Compound; Symmetry; System; Theory; Remark; Result
monoclinic Ca2O6RuSc; #12; -; MACE-MPA-0 (machine-learned potential); -; V/N 12.3 A^3/atom
tetragonal Ge3MoW4; #140; -; HSE06; -; calculated Eg 0.00 eV
hexagonal Lu3Si2Zn4; #189; -; HSE06; without LO-TO splitting; highest optical phonon frequency at Γ 308 1/cm
Sc4BSb2; I4/mmm; -1% biaxial strain in the (100) plane; SevenNet-0 (machine-learned potential); -; V/N 21.5 A^3/atom
orthorhombic Li8O8SnZr; #38; -; PET-OMAD-S+D3(BJ) (machine-learned potential); -; V/N 10.0 A^3/atom
Ta7Mo; P4/mmm; +1% biaxial strain in the (001) plane; r²SCAN; -; strain perpendicular to the (001) plane -1.231 %
rhombohedral Se3SnTeZn3; #160; -; r²SCAN; -; electronic DOS in a window of about ±0.2 eV centered on the Fermi energy 0.163 states/eV per atom
tetragonal Al4FeIr2; #139; on the lattice of FeCo2Al4; PBEsol; -; bulk modulus 301 GPa